Simulation summary

Crystal & Symmetry & System & Functional & Remark & net spin moment [Bohr magnetons per atom] & observed \\
\hline
FePtNi & P3m1 & - & GGA-PBEsol & - & 1.24 & - \\
Co & Fm-3m & - & GGA-PBE & - & 1.65 & saturation moment per atom = 1.75 μB (fcc, 0 K) \\
Pb₂MnS₃ & C2/m, monoclinic & +1.6% biaxial strain in the (100) plane, other dimensions held & GGA-PBEsol & - & 0.00 & - \\
La₂RuScO₆ & P4/mmm, tetragonal & - & GGA-PBEsol & doubtful & 0.04 & - \\
MnFeCo & I4mm & - & WC & - & 1.99 & - \\
Fe₂CoPd₂Ni₃ & C2/m, monoclinic & - & GGA-PBEsol & - & 1.26 & - \\
VWO₅ & Cc, monoclinic & - & vdW-DF & - & 0.14 & - \\
Co3Au3Sn2 & R3m & - & WC & - & 0.48 & - \\